Within hybrid DFT (HSE06), Ba on Hf's site next to W on Hf's site in monoclinic HfO2 (P21/c) (charge +1, spin 1/2, about C1 symmetry, nucleus: Hf with 7 O at 1.97 to 2.62 Å, 2.25 Å from the atom with the most spin) (remark: a lower, rearranged state exists) is found to have a spin-up minus spin-down electron count in the atom's Voronoi cell of -0.014 electrons, a N_s↑ − N_s↓ in the atom's PAW sphere of -0.001 electrons, a PAW-sphere p spin population of the atom of -0.001 electrons and a d-orbital spin population in the atom's PAW sphere of -0.013 electrons.